Computed values

- Na5Ga2 (R-3m): HSE06 hybrid DFT (remark: without LO-TO splitting) highest phonon wavenumber at q = 0 (without LO–TO splitting) 174 cm^-1
- Ti2HfC (P6_3/mmc): HSE06 hybrid DFT (remark: without LO-TO splitting) highest phonon wavenumber at q = 0 (without LO–TO splitting) 618 cm^-1